## amorphous Ga-Zn oxide (Ga:Zn = 1:5), H atom (neighbours Zn at 1.68 Å (which has 3 O), Zn at 1.68 Å (3 O); nearest O at 2.83 and 2.91 Å) at an O vacancy holding one H (charge 0; as H on metal; the missing O was bonded to 4 Zn; nearest metals Zn at 2.0 Å, Zn at 2.0 Å, Zn at 2.1 Å, Zn at 2.3 Å and Zn at 3.5 Å)
HSE06 on r2SCAN geometries results
remark: not checked against measurements; a learned potential made the glass; it may ionize in a larger cell; this form is never the stable one in HSE06
Fermi contact term of the ¹H hyperfine interaction: 58.6 MHz
¹H HFCC (smallest-magnitude principal component): 54.2 MHz
¹H HFCC (intermediate-magnitude principal component): 54.8 MHz
¹H HFCC (largest-magnitude principal component): 66.7 MHz

## hydroxylated hexagonal La2O3(0001), with 10.0 OH per nm², O atom (in CHO2; bonded to C, and to 2 La of the surface; accepting an H bond from O) of the adsorbed product of the step OH* + HCOOH → O2CH* + H2O, coverage 0.83 per nm²
r2SCAN ΔSCF on r2SCAN+rVV10 geometries results
remark: its lab check passed, but had no case like this; one of several forms of this termination; the surface is metastable, as it has a lower form; the product may have lower forms; a little less sure, as it converged slowly
binding energy E_b of the oxygen 1s level with respect to the vacuum level of the surface without adsorbates (calibrated to one measured line): 535.89 eV

## W at the coincidence interface of Cu(111) with Ta-terminated WC-type TaN(0001), most stable site, one solute atom per 0.66 nm², matched at 4:3 surface cells, rotated by 30°, TaN strained by -0.6% and -0.6%
r²SCAN results
remark: an idealized interface, with no sites tried inside the TaN
distance from the W solute to the nearest Cu atom: 2.46 Å
distance from the W solute to the nearest Ta atom: 2.55 Å
atoms-in-molecules (AIM) charge of the W solute atom: 0.14 e
volume of the Voronoi polyhedron around the W solute: 13.3 Å³

## zinc-blende-type GaN alloyed with Fe at a cation fraction of 4.17%, stress-free, one quasi-random Ga46Fe2N48 cell
r²SCAN results
remark: not checked against measurements
energy relative to the wurtzite phase: 13.7 meV per formula unit

## Langmuir–Hinshelwood reaction of Ta(CH3)2(NH)Cl2* with H* yielding Ta(CH3)(NH)Cl2* and CH4* on N-terminated epsilon-TaN(10-11)
rev-vdW-DF2 results
remark: this method puts whole depositions too far uphill
reaction energy at infinite separation of the adsorbed species: -0.36 eV

## Cu in Fm-3m, interstitial N next to a vacancy of Cu
PBEsol + defect scattering theory results
residual resistivity increase per at.% of defects, dilute limit: 9.73 μΩ cm per at.%

## ferroelectric orthorhombic HfO2, Si at the Hf position neighboring Si at the Hf position, charge +1, spin 1/2, about C1 symmetry, nucleus: O with 1 Si at 1.76 Å and 2 Hf at 2.17 to 2.29 Å, 2.23 Å from the atom with the most spin
HSE results
remark: a lower, rearranged state exists; the electron may be partly the host's own
oxygen-17 hyperfine interaction tensor eigenvalue closest to zero: -4.80 MHz
intermediate-magnitude principal value of the ¹⁷O hyperfine tensor: -5.20 MHz
¹⁷O principal hyperfine coupling constant (largest in magnitude): -118 MHz
core spin-polarisation contribution to A_iso(¹⁷O): 31.8 MHz

## interstitial Sn in phosphosilicate glass, one P to every eight Si, charge 0, mean over cells
PBEsol on r2SCAN geometries results
remark: not checked against measurements; the glass is a bond-switching model; an electronic state is unsure; a lower path may be missing; charge or spin leaves the guest in some cells
effective migration barrier over 10 Å, measured from the lowest site: 3.00 eV